Calculated properties

The (001) surface of Li3Ba2TaN4 (C2/c) (4.8 Å film) was studied in PBEsol, where its surface energy equals 0.82 J/m².
Within LDA, the (100) face of Rh$_{4}$Cr$_{3}$Mo (I4/mmm, no. 139) (5.6 Å slab) (remark: not the ground state; doubtful: it includes the strain energy of another functional's geometry) is found to have a surface energy of 3.36 J/m².
Within PBEsol, the (100) face of Ni$_{6}$Fe$_{5}$Mn (C2/m, no. 12) (12.2 Å slab) is found to have a surface energy of 2.56 J/m².
The (110) face of AlMnCrTi (F$\bar{4}$3m, no. 216) (6.3 Å slab) was studied in rMS-RPBEl (remark: doubtful: it includes the strain energy of another functional's geometry), where its surface energy equals 2.06 J/m².
The (100) face of AlB$_{5}$N$_{6}$ (C2, no. 5) (4.0 Å slab) was studied in MACE-MPA-0 (machine-learned potential), where its surface energy equals 1.90 J/m².
Within SevenNet-0 (machine-learned potential), the (11$\bar{2}$0) face of PtIrBaO$_{6}$ (P312, no. 149) (7.9 Å slab) is found to have a surface energy of 0.89 J/m².
The (110) face of MnTaTi$_{2}$ (P4/mmm, no. 123) (4.2 Å slab) was studied in HSE06 (remark: doubtful: it includes the strain energy of another functional's geometry), where its surface energy equals 2.42 J/m².
The (100) face of AlGa$_{2}$In$_{2}$Sb$_{5}$ (I$\bar{4}$m2, no. 119) (8.9 Å slab) was studied in HSE06, where its surface energy equals 0.48 J/m².
The (10-10) surface of CoAg (P-3m1) (9.3 Å film) was studied in r²SCAN+rVV10 (remark: doubtful: it includes the strain energy of another functional's geometry), where its surface energy equals 1.24 J/m².
Within r2SCAN, the (11$\bar{2}$0) face of AlB$_{3}$As$_{4}$ (R3m, no. 160) (7.0 Å slab) is found to have a surface energy of 0.91 J/m².
The (11$\bar{2}$0) face of PdMg$_{3}$ (P6$_{3}$/mmc, no. 194) (6.9 Å slab) was studied in r²SCAN+SOC (remark: doubtful: it includes the strain energy of another functional's geometry), where its surface energy equals 0.94 J/m².
Within HISS+SOC, the (001) face of PbTe$_{2}$ (Pnnm, no. 58) (11.8 Å slab) (remark: doubtful: it includes the strain energy of another functional's geometry) is found to have a surface energy of 0.20 J/m².
Within HSE12s+SOC, the (10$\bar{1}$0) face of rhenium trioxide (P6/mmm, no. 191) (9.3 Å slab) (remark: doubtful: it includes the strain energy of another functional's geometry) is found to have a surface energy of 1.27 J/m².
The (110) face of AlZnIr$_{2}$ (Fm$\bar{3}$m, no. 225) (12.7 Å slab) was studied in PBEsol, where its surface energy equals 2.39 J/m².
The (100) surface of HfGeO4 (P-421m) (6.9 Å film) was studied in rSCAN (remark: doubtful: it includes the strain energy of another functional's geometry), where its surface energy equals 1.35 J/m².
The (110) face of TaZr$_{3}$Si$_{2}$ (Fmm2, no. 42) (9.0 Å slab) was studied in HSE06 (remark: doubtful: it includes the strain energy of another functional's geometry), where its surface energy equals 2.42 J/m².
The (10-11) surface of In2Se (P-3m1) (8.9 Å film) was studied in PET-MAD-S 1.6 (machine-learned potential), where its surface energy equals 0.39 J/m².
The (100) face of Os$_{2}$ErSi$_{2}$ (I4/mmm, no. 139) (4.1 Å slab) was studied in SCAN+rVV10 (remark: doubtful), where its surface energy equals 2.49 J/m².
Within HSE06, the (11$\bar{2}$0) face of AlYCO (R$\bar{3}$m, no. 166) (6.9 Å slab) is found to have a surface energy of 1.80 J/m².
Within MACE-MPA-0 (machine-learned potential), the (101) face of FeMn$_{2}$B$_{2}$ (P4/mbm, no. 127) (9.0 Å slab) is found to have a surface energy of 3.18 J/m².
Within r²SCAN+rVV10, the (010) face of FeSeS (P2$_{1}$/c, no. 14) (8.3 Å slab) is found to have a surface energy of 1.49 J/m².
Within r2SCAN, the (110) surface of Rb2KRhF6 (Fm-3m) (6.3 Å film) is found to have a surface energy of 0.34 J/m².
The (11$\bar{2}$0) face of Au$_{3}$Pt (P$\bar{6}$m2, no. 187) (5.6 Å slab) was studied in EAM (force field), where its surface energy equals 0.72 J/m².
The (010) face of SnPbS$_{2}$ (Pmmn, no. 59) (8.8 Å slab) was studied in WC (remark: doubtful: it includes the strain energy of another functional's geometry), where its surface energy equals 0.28 J/m².